Computed values

| Compound | Symmetry | Case | Theory | Result |
|---|---|---|---|---|
| BaCu$_{2}$Se$_{2}$ | I4/mmm, No. 139 | Br$_\text{Se}$, 1 in every 10 substituted | PBE | substitutional energy 0.57 eV |
| scandium oxide (Sc$_{2}$O$_{3}$) | R-3c, No. 167 | (0001) facet, 7.2 Å thick layer | MACE-MPA-0 (machine-learned potential) | surface energy per unit area 1.24 J m-2 |
| Ti$_{3}$SeS$_{2}$ | P-6m2, No. 187 | Hf$_\text{Ti}$ (next to 3 S and 3 Se), 1 in every 12 substituted | MACE-MPA-0 (machine-learned potential) | substitutional energy 0.12 eV |
| TiIrO$_{4}$(100) slab | Cmmm, No. 65 | 9.6 Å thick layer | r2SCAN | near-Fermi-level density of states (DOS, window half-width ≈ 0.2 eV) 0.529 states/eV per atom |